TiCpCl adsorbed on Si-terminated TiSi(210) (axes b < c < a) by RPBE//rev-vdW-DF2 (remark: the same calculation in rev-vdW-DF2 missed its lab check) -> ΔE_form (ref. Ti(s), CH4(g), HCl(g), H2(g)) 3.60 eV
CH3CC adsorbed on the Si-terminated NiSi2(111) surface by rev-vdW-DF2 (remark: this method missed its lab check) -> formation energy ΔE_f with respect to gaseous CH4 and H2 4.06 eV
interstitial F in amorphous In-Ga oxide (In:Ga = 1:5), at a site where it rests at charge -1 as a fluoride ion, with F bonded to Ga at 1.86 Å, Ga at 2.16 Å, Fermi level at the conduction band minimum, against ½F2 by DD-PBE0 (remark: a learned potential made the glass; not checked against measurements; one site in one model) -> formation energy in charge state -1 -3.72 eV
interstitial F in amorphous In-Ga-Zn oxide (In:Ga:Zn = 1:3:2), at a site where it rests at charge -1 as a fluoride ion, with F bonded to Ga at 1.98 Å, In at 2.37 Å, Fermi level at the conduction band minimum, against ½F2 by HISS (remark: a learned potential made the glass; not checked against measurements; one site in one model) -> formation energy in charge state -1 -3.54 eV
interstitial H near the interface of pseudomorphic Al0.5Ga0.5N on GaN(0001), 2.4 Å into the Al0.5Ga0.5N from interface 1, the Ga face, (0001), of GaN against Al0.5Ga0.5N, bonded to 1 N at charge +1, bonded to 2 Al + 1 Ga at charge -1, Fermi level at the VBM of GaN, against H2 molecules by r2SCAN (remark: one site in one model; its depth differs with its charge; not checked against measurements) -> defect formation energy in charge state +1 -0.07 eV
N_O defect in a-In-Ga-Zn-O with a cation ratio of In:Ga:Zn = 3:1:2, at an O site originally bonded to Ga at 1.88 Å, Zn at 2.01 Å, In at 2.10 Å, In at 2.16 Å, Fermi level at the conduction band minimum, against ½N2 and ½O2 by r2SCAN (remark: a learned potential made the glass; not checked against measurements, and a related check on crystals missed; one site in one model; may include the glass's own relaxation) -> formation energy in charge state +1 4.64 eV, formation energy in charge state -1 3.86 eV
+2 charge state of a peroxide created by self-trapping of holes in a-Ga-Zn-O (Ga-to-Zn ratio of 1 to 5), mean over sites at the top of the valence band, Fermi level at the conduction band minimum, against the perfect film by r2SCAN (remark: a learned potential made the glass; not checked against measurements, and a related check on crystals missed) -> formation energy in charge state +2 3.31 eV
SiN/t-MoSi2(112) (Si-terminated) by rev-vdW-DF2 (remark: this method missed its lab check; the surface itself rearranges) -> E_form (ref. NH3(g), SiH4(g), H2(g)) -0.34 eV